Calculated properties

An F atom (bonded to Si of the surface) of reacted SF4 (split into F3S (on Ge) and F (on Si)) on H-terminated Si0.5Ge0.5(100)-(2×1) (one H per dimer atom) (coverage 0.82 per nm²) was studied in r2SCAN+rVV10 (remark: one random arrangement of the alloy; other products may be lower), where its F(adsorbate)-Si(surface) bond distance equals 1.61 Å and its perpendicular height above the outermost heavy atom of the adsorbate-free substrate equals 0.9 Å.
Within r2SCAN+rVV10, a surface F atom (bonded to Si of the adsorbate; level with the adsorbate-free surface's top heavy atom) beside reacted SiH2I2 (split into FH2ISi (with F from the slab, with no bond to the surface) and I (on Si)) on Si(100)-(2×1) with the dangling bond of every dimer atom saturated by one F (coverage 0.85 per nm²) (remark: other products may be lower) is found to have a surface–adsorbate F–Si bond length of 1.61 Å.
An F atom (bonded to Si; one of 3 alike) of intact adsorbed SiF3 on pristine copper (111) substrate (coverage 1.14 per nm²) was studied in r2SCAN+rVV10, where its bond distance R(F–Si) equals 1.60 Å and its perpendicular height above the outermost heavy atom of the adsorbate-free substrate equals 2.8 Å.